{"formula": "RbLiF2", "sg": "C2/c", "case": "+1.6% strain applied along the [100] axis", "xc": "HSE06@PBE", "computed bandgap energy [eV]": 8.60}